Computed values

[PBEsol+DMFT] cubic NbO (space group #221): largest screened d-shell local moment in the paramagnetic phase = 0.081 μ_B, maximum instantaneous local moment of a d shell = 1.580 μ_B
[PBEsol+DMFT] TaRuCoAl (space group F-43m): largest screened d-shell local moment in the paramagnetic phase = 0.567 μ_B, maximum instantaneous local moment of a d shell = 1.482 μ_B
[PBEsol+DMFT] CdPtRh2O6 (space group Cmmm): largest screened d-shell local moment in the paramagnetic phase = 0.174 μ_B, maximum instantaneous local moment of a d shell = 1.212 μ_B
[PBEsol+DMFT] monoclinic NiCoRu (space group #12), (100) face, 10.5 Å film: largest screened d-shell local moment in the paramagnetic phase = 1.176 μ_B, maximum instantaneous local moment of a d shell = 1.756 μ_B, quasiparticle mass renormalization = 2.394
[PBEsol+DMFT] rhombohedral Ni₃Mn (space group #166): largest screened d-shell local moment in the paramagnetic phase = 3.333 μ_B, maximum instantaneous local moment of a d shell = 3.542 μ_B
[PBEsol+DMFT] cubic MnZrSr₂O₆ (space group #225), N_O center, 1 in 24 (remark: not the ground state): largest screened d-shell local moment in the paramagnetic phase = 2.943 μ_B, maximum instantaneous local moment of a d shell = 3.145 μ_B
[PBEsol+DMFT] monoclinic Cu₄Tl₃NaTe₂O₁₂ (space group #12) (remark: not the ground state): largest screened d-shell local moment in the paramagnetic phase = 0.873 μ_B, maximum instantaneous local moment of a d shell = 0.948 μ_B
[PBEsol+DMFT] rhombohedral HfCr₂CaO₆ (space group #146): largest screened d-shell local moment in the paramagnetic phase = 2.910 μ_B, maximum instantaneous local moment of a d shell = 3.051 μ_B
[PBEsol+DMFT] hexagonal PdBaAs (space group #187), (112̄0) face, 8.6 Å film: largest screened d-shell local moment in the paramagnetic phase = 0.032 μ_B, maximum instantaneous local moment of a d shell = 0.660 μ_B, quasiparticle mass renormalization = 1.008
[PBEsol+DMFT] monoclinic Pd₅Pt₂Fe₂ (space group #12), (001) face, 7.8 Å film: largest screened d-shell local moment in the paramagnetic phase = 3.041 μ_B, maximum instantaneous local moment of a d shell = 3.147 μ_B
[PBEsol+DMFT] tetragonal NiRh₅Ir₄ (space group #123): largest screened d-shell local moment in the paramagnetic phase = 0.270 μ_B, maximum instantaneous local moment of a d shell = 1.303 μ_B, quasiparticle mass renormalization = 1.242
[PBEsol+DMFT] TiSi2-type Al₂Ru, Tl_Al center, 25% Tl: largest screened d-shell local moment in the paramagnetic phase = 0.029 μ_B, maximum instantaneous local moment of a d shell = 1.436 μ_B
[PBEsol+DMFT] rhombohedral Pt₃Co (space group #166), (112̄0) face, 4.1 Å film: largest screened d-shell local moment in the paramagnetic phase = 1.849 μ_B, maximum instantaneous local moment of a d shell = 2.029 μ_B
[PBEsol+DMFT] NaCoF3 (space group Pnma), (100) surface, 5.6 Å film (remark: not the ground state): largest screened d-shell local moment in the paramagnetic phase = 2.936 μ_B, maximum instantaneous local moment of a d shell = 2.947 μ_B
[PBEsol+DMFT] TaNbW2Co12 (space group Fmm2): largest screened d-shell local moment in the paramagnetic phase = 0.366 μ_B, maximum instantaneous local moment of a d shell = 1.734 μ_B, quasiparticle mass renormalization = 1.551
[PBEsol+DMFT] AlB2-type VB₂: largest screened d-shell local moment in the paramagnetic phase = 0.122 μ_B, maximum instantaneous local moment of a d shell = 1.771 μ_B